Calculated properties

r²SCAN predicts that Al substituting for Pt (next to 4 Mg and 8 Pt) in MgPt6Ga (P4/mmm) (1 in 24) has a unit-cell parameter a of 3.939 angstrom, a c-axis length of 7.741 angstrom, an average distance from the impurity site to the 12 nearest atoms of 2.764 angstrom and a per-atom volume change ΔV/V_0 of -0.132 %.